Simulation summary

Ba4AgSn (C2/c), 119Sn Mössbauer spectrum; r2SCAN; Sn quadrupole splitting: -0.56 mm/s; V$_{zz}$(Sn): 6.68 ×10²¹ V/m²; (V$_{xx}$ − V$_{yy}$)/V$_{zz}$ at the Sn site: 0.20
CaIr$_{2}$O$_{6}$ (Pnma), 193Ir nuclear gamma resonance (NGR) spectrum; r2SCAN; Ir quadrupole splitting: -2.06 mm/s; V$_{zz}$(Ir): -13.1 ×10²¹ V/m²; (V$_{xx}$ − V$_{yy}$)/V$_{zz}$ at the Ir site: 0.38
LaAuBi$_{2}$ (I4/mmm), 197Au nuclear gamma resonance (NGR) spectrum; r²SCAN+rVV10; Au quadrupole splitting: -0.39 mm/s; V$_{zz}$(Au): -3.70 ×10²¹ V/m²; (V$_{xx}$ − V$_{yy}$)/V$_{zz}$ at the Au site: 0.00
Ir$_{2}$PdZn$_{9}$ (P4/mmm), 193Ir nuclear gamma resonance (NGR) spectrum; r2SCAN; Ir quadrupole splitting: -0.34 mm/s; V$_{zz}$(Ir): -2.20 ×10²¹ V/m²; (V$_{xx}$ − V$_{yy}$)/V$_{zz}$ at the Ir site: 0.00
Hf$_{4}$IrCu (P4/mmm), 193Ir nuclear gamma resonance (NGR) spectrum; r2SCAN; Ir quadrupole splitting: -1.51 mm/s; V$_{zz}$(Ir): -9.80 ×10²¹ V/m²; (V$_{xx}$ − V$_{yy}$)/V$_{zz}$ at the Ir site: 0.00
B2 MgAu (Pm-3m), 197Au Mössbauer spectrum; r2SCAN; Au quadrupole splitting: 0.05 mm/s
CaAuIn$_{5}$ (P4/mmm), 197Au nuclear gamma resonance (NGR) spectrum; r2SCAN; Au quadrupole splitting: 0.29 mm/s; V$_{zz}$(Au): 2.75 ×10²¹ V/m²; (V$_{xx}$ − V$_{yy}$)/V$_{zz}$ at the Au site: 0.00
MnPd5Au2 (Pbam), 197Au Mössbauer spectrum; r2SCAN; Au quadrupole splitting: -0.46 mm/s; V$_{zz}$(Au): -4.27 ×10²¹ V/m²; (V$_{xx}$ − V$_{yy}$)/V$_{zz}$ at the Au site: 0.21
CaLaIrGe2 (C2/m), 193Ir Mössbauer spectrum; r2SCAN; Ir quadrupole splitting: 2.61 mm/s; V$_{zz}$(Ir): 16.9 ×10²¹ V/m²; (V$_{xx}$ − V$_{yy}$)/V$_{zz}$ at the Ir site: 0.02
Na$_{3}$AuO$_{2}$ (P4$_{2}$/mnm), 197Au nuclear gamma resonance (NGR) spectrum; r2SCAN; Au quadrupole splitting: -5.77 mm/s; V$_{zz}$(Au): -54.4 ×10²¹ V/m²; (V$_{xx}$ − V$_{yy}$)/V$_{zz}$ at the Au site: 0.05
Pd$_{9}$AuSb$_{2}$ (P4/mmm), 197Au nuclear gamma resonance (NGR) spectrum; r2SCAN; Au quadrupole splitting: 0.19 mm/s; V$_{zz}$(Au): 1.82 ×10²¹ V/m²; (V$_{xx}$ − V$_{yy}$)/V$_{zz}$ at the Au site: 0.00
PdAgAu (I4mm), 197Au nuclear gamma resonance (NGR) spectrum; r2SCAN; Au quadrupole splitting: 0.23 mm/s; V$_{zz}$(Au): 2.17 ×10²¹ V/m²; (V$_{xx}$ − V$_{yy}$)/V$_{zz}$ at the Au site: 0.00
Ca$_{4}$CuAu (C2/c), 197Au nuclear gamma resonance (NGR) spectrum; r2SCAN; Au quadrupole splitting: -1.48 mm/s; V$_{zz}$(Au): -13.9 ×10²¹ V/m²; (V$_{xx}$ − V$_{yy}$)/V$_{zz}$ at the Au site: 0.14
AcAuZn (P6$_{3}$/mmc), 197Au nuclear gamma resonance (NGR) spectrum; r2SCAN; Au quadrupole splitting: 3.86 mm/s; V$_{zz}$(Au): 36.4 ×10²¹ V/m²; (V$_{xx}$ − V$_{yy}$)/V$_{zz}$ at the Au site: 0.00
SrAuScSe$_{3}$ (C2/m), 197Au nuclear gamma resonance (NGR) spectrum; r2SCAN; Au quadrupole splitting: 1.20 mm/s; V$_{zz}$(Au): 11.2 ×10²¹ V/m²; (V$_{xx}$ − V$_{yy}$)/V$_{zz}$ at the Au site: 0.31
Co$_{2}$NiIr (I$\bar{4}$m2), 193Ir nuclear gamma resonance (NGR) spectrum; r2SCAN; Ir quadrupole splitting: -0.07 mm/s; V$_{zz}$(Ir): -0.48 ×10²¹ V/m²; (V$_{xx}$ − V$_{yy}$)/V$_{zz}$ at the Ir site: 0.00
VAuZn (Cmcm), 197Au nuclear gamma resonance (NGR) spectrum; r2SCAN; Au quadrupole splitting: -1.80 mm/s; V$_{zz}$(Au): -16.0 ×10²¹ V/m²; (V$_{xx}$ − V$_{yy}$)/V$_{zz}$ at the Au site: 0.60
MgIrCuZn (Pmmm), 193Ir nuclear gamma resonance (NGR) spectrum; r2SCAN; Ir quadrupole splitting: 1.55 mm/s; V$_{zz}$(Ir): 9.22 ×10²¹ V/m²; (V$_{xx}$ − V$_{yy}$)/V$_{zz}$ at the Ir site: 0.76
ScCoIr$_{2}$B$_{2}$ (Cmmm), 193Ir nuclear gamma resonance (NGR) spectrum; r2SCAN; Ir quadrupole splitting: 3.03 mm/s; V$_{zz}$(Ir): 18.2 ×10²¹ V/m²; (V$_{xx}$ − V$_{yy}$)/V$_{zz}$ at the Ir site: 0.71
IrAsP (P2$_{1}$/c), 193Ir nuclear gamma resonance (NGR) spectrum; r2SCAN; Ir quadrupole splitting: 3.03 mm/s; V$_{zz}$(Ir): 18.2 ×10²¹ V/m²; (V$_{xx}$ − V$_{yy}$)/V$_{zz}$ at the Ir site: 0.71
RhPt$_{6}$Au (P4/mmm), 197Au nuclear gamma resonance (NGR) spectrum; r2SCAN; Au quadrupole splitting: 0.33 mm/s; V$_{zz}$(Au): 3.15 ×10²¹ V/m²; (V$_{xx}$ − V$_{yy}$)/V$_{zz}$ at the Au site: 0.00
V$_{3}$RuIr$_{2}$ (P4/mmm), 193Ir nuclear gamma resonance (NGR) spectrum; r2SCAN; Ir quadrupole splitting: 1.51 mm/s; V$_{zz}$(Ir): 9.79 ×10²¹ V/m²; (V$_{xx}$ − V$_{yy}$)/V$_{zz}$ at the Ir site: 0.00
Ti$_{2}$MnIr (P4/mmm), 193Ir nuclear gamma resonance (NGR) spectrum; r2SCAN; Ir quadrupole splitting: -1.82 mm/s; V$_{zz}$(Ir): -11.8 ×10²¹ V/m²; (V$_{xx}$ − V$_{yy}$)/V$_{zz}$ at the Ir site: 0.00
CuAuZn$_{3}$ (Cmcm), 197Au nuclear gamma resonance (NGR) spectrum; r2SCAN; Au quadrupole splitting: 0.37 mm/s; V$_{zz}$(Au): 3.50 ×10²¹ V/m²; (V$_{xx}$ − V$_{yy}$)/V$_{zz}$ at the Au site: 0.05